Calculated properties

Ge2SiN4 (I-42d), Bi substituting for Ge, 1 in 8
functional: LDA
remark: doubtful: the moment doesn't fit the electron count, so bands are partly filled on this k-mesh
total magnetization of the cell: 0.778 μ_B
largest atomic spin magnetic moment: 0.097 μ_B

ordered In0.25Ga0.75N (P3m1), V_N⁰ (site 3 of 4), 32-atom supercell
functional: HSE
remark: doubtful
total magnetization of the cell: 0.500 μ_B
largest atomic spin magnetic moment: 0.066 μ_B

wurtzite AsGa, Pb_Ga, 1 out of 24
functional: r2SCAN+rVV10
remark: doubtful
total magnetization of the cell: 0.250 μ_B
largest atomic spin magnetic moment: 0.023 μ_B

Mn2O7V2 (C2/m), Vac_O⁰ (3-fold site), 33-atom supercell
functional: LDA+U
total magnetization of the cell: 32 μ_B
largest atomic spin magnetic moment: 4.449 μ_B

Br3Zr (P63/mcm), Ti_Zr, 1 out of 6
functional: SCAN
total magnetization of the cell: 0.731 μ_B
largest atomic spin magnetic moment: 0.768 μ_B

CoHfNiSi2 (I-4m2), Ga_Si, 1 out of 10
functional: GGA-PBEsol
remark: doubtful
total magnetization of the cell: 1.181 μ_B

ordered AlP0.5As0.5 (R3m), V_P⁰, 28-atom supercell
functional: r²SCAN
total magnetization of the cell: 0.998 μ_B
largest atomic spin magnetic moment: 0.063 μ_B

AlCdInO4 (Imma), N_O (next to 1 Al, 1 Cd and 2 In), 1 out of 16
functional: RPBE
total magnetization of the cell: 1 μ_B
largest atomic spin magnetic moment: 0.608 μ_B

Sc8InGaAl2N12 (P-1), neutral Sc vacancy (site 1 of 4), 24-atom cell
functional: GGA-PBE
remark: doubtful
total magnetization of the cell: 0.277 μ_B
largest atomic spin magnetic moment: 0.107 μ_B

ordered Ga0.5Al1.5O3 (R3), V_Al⁰ (site 3 of 3), 40-atom supercell
functional: GGA-PBEsol
remark: doubtful
total magnetization of the cell: 3 μ_B
largest atomic spin magnetic moment: 0.349 μ_B

ordered In0.5Ga0.5N (P3m1), Fe_Ga (site 2 of 3), 1 out of 9
functional: GGA-PBE
total magnetization of the cell: 4.941 μ_B
largest atomic spin magnetic moment: 3.719 μ_B

GaSe (P-6m2), As_Se (site 2 of 2), -0.75% biaxial strain in the (0001) plane, 1/16 doping
functional: PBE+D3(BJ)
remark: doubtful
total magnetization of the cell: 0.208 μ_B
largest atomic spin magnetic moment: 0.021 μ_B

F4MnZn (Cmmm), V_F⁰ (next to 2 Mn and 1 Zn), 24-atom supercell
functional: PBE+U
total magnetization of the cell: 19 μ_B
largest atomic spin magnetic moment: 4.727 μ_B

Cl6LuY, Te_Cl in a sheet, 1 out of 24
functional: GGA-PBEsol
total magnetization of the cell: 1 μ_B
largest atomic spin magnetic moment: 0.506 μ_B

Al3As3BiGa (R3m), V_Al⁰ (next to 1 As and 3 Bi), 32-atom supercell
functional: optB88-vdW
remark: doubtful: the moment doesn't fit the electron count, so bands are partly filled on this k-mesh
total magnetization of the cell: 0.578 μ_B
largest atomic spin magnetic moment: 0.104 μ_B

O2Ti (Fd-3m), V_Ti⁰, 24-atom supercell
functional: r2SCAN+rVV10
total magnetization of the cell: 4 μ_B
largest atomic spin magnetic moment: 0.780 μ_B

AlGa2In3P6 (Cm), Pb_Ga (site 2 of 2), 1 out of 6
functional: GGA-PBEsol
remark: doubtful
total magnetization of the cell: 0.233 μ_B
largest atomic spin magnetic moment: 0.021 μ_B

ordered Si0.5Ge0.5 (P-6m2), In_Si (next to 4 Ge), doped with 25% indium
functional: GGA-PBE
remark: doubtful
total magnetization of the cell: 0.186 μ_B
largest atomic spin magnetic moment: 0.056 μ_B

FeSi-type RuSi (P213), neutral Si-on-Ru antisite, 32-atom cell
functional: vdW-DF-C09
remark: doubtful
total magnetization of the cell: 0.107 μ_B
largest atomic spin magnetic moment: 0.010 μ_B

WMoSe2Te2 (P3m1), Sc substituting for W, 1 in 4
functional: r2SCAN+D3(BJ)
total magnetization of the cell: 0.999 μ_B
largest atomic spin magnetic moment: 0.174 μ_B

ordered Mg0.75Zn0.25O (Pm-3m), Ag_Zn, 1 out of 4
functional: r²SCAN
remark: doubtful: the moment doesn't fit the electron count, so bands are partly filled on this k-mesh
total magnetization of the cell: 0.852 μ_B
largest atomic spin magnetic moment: 0.274 μ_B

Al2GaO6Sc (R3), Ge_Sc, 1 out of 4
functional: GGA-PBE
total magnetization of the cell: 1 μ_B
largest atomic spin magnetic moment: 0.666 μ_B

S4Ta2Zn (P-3m1), Ni_Zn, 1 out of 4
functional: PBE+D3(BJ)
total magnetization of the cell: 0.781 μ_B
largest atomic spin magnetic moment: 0.460 μ_B

LaYAl2O6 (R32), Si substituting for Al, 1 in 8
functional: r²SCAN
remark: doubtful
total magnetization of the cell: 0.407 μ_B
largest atomic spin magnetic moment: 0.023 μ_B